MnCr₂S₄ in C2/m was studied in r2SCAN, where its magnetic moment equals 0.14 μB/atom. As measured, MnCr2S4 (spinel, Fd-3m) has a saturation moment per atom of 0.171 μB (canted Yafet-Kittel spin structure).

Within LDA, Fe₃Co₂Ni in P4/mmm (uniaxially strained by +1% along [001]) is found to have a magnetic moment of 1.96 μB/atom.

CsErSe₄ in P4/nbm (uniaxially strained by +1.6% along [001]) was studied in HSE06 (remark: not the ground state), where its magnetic moment equals 0.50 μB/atom.

Within PBEsol, NaCrMoS₄ in P2/m (remark: doubtful) is found to have a magnetic moment of 0.22 μB/atom.